Rh<sub>3</sub>Tb<sub>2</sub>Ge<sub>5</sub> (Ibam, #72) | r2SCAN (remark: 4f moments left out; the magnetic order is undecided) | magnetic moment 0.01 μ_B/atom
InLaS<sub>2</sub> (R-3m, #166) | PBE | formation enthalpy -1.44 eV atom⁻¹
SnMgI<sub>4</sub> (P2/c, #13) | HSE06 | calculated smallest direct band-gap energy E<sub>g</sub>,dir 3.08 eV
CuSr<sub>2</sub>Li<sub>7</sub>N<sub>4</sub> (Imm2, #44) | r2SCAN | average volume per atom 13.7 Å^3/atom
GaNiSi (F-43m, #216) | r2SCAN | formation enthalpy -0.35 eV atom⁻¹
AuCu (B<sub>2</sub>) at copper richness 0 | PBE (five facets) | mean work function ⟨φ⟩ 5.07 eV | spread of the work function Φ 86 meV | average surface stress -0.714 N/m
GaZnAsI (P-3m1, #164) | r2SCAN+rVV10 | formation enthalpy -0.39 eV atom⁻¹
half-Heusler LuNiSb (F-43m), (100) surface, another cut, no spin | r2SCAN+rVV10 (remark: may be polar) | surface formation energy 1.69 J/m²
InP: InP with 1 Mg, 1 P and 1 Zn added, and 2 In removed, in charge state −1, structure f054fe | PBEsol | energy relative to the starting structure -1.66 eV
LaOBr (P4/nmm) | r2SCAN+D3 | D<sub>calc</sub> 6.11 g/cm3 | formation energy with respect to competing phases -177 meV atom⁻¹; vs measured: density = 6.11 g/cm³ (PbFCl type, X-ray density from lattice constants, X-ray diffraction)
CuBa<sub>2</sub>As (R-3m, #166) | HSE06 | calculated smallest direct band-gap energy E<sub>g</sub>,dir 1.20 eV
Be<sub>3</sub>Ru<sub>2</sub>Ca (P6/mmm, #191), (10-10) face | r2SCAN | surface formation energy 1.67 J/m²
MoSi2-type CuHf<sub>2</sub> (I4/mmm, #139) | r2SCAN+rVV10 | formation enthalpy -0.15 eV atom⁻¹
Mg2NH (Pmmn) | r2SCAN | magnetic moment 0.00 μ_B/atom
Ir<sub>2</sub>RbSi<sub>2</sub> (I4/mmm, #139) | r2SCAN | formation enthalpy -0.51 eV atom⁻¹
SnMn<sub>2</sub>CrC (P4/mmm, #123) | r2SCAN | D<sub>calc</sub> 7.11 g/cm3 | formation energy with respect to competing phases 18 meV atom⁻¹ | cohesive energy 4.21 eV atom⁻¹ | DOS at the Fermi level 0.35 per eV per atom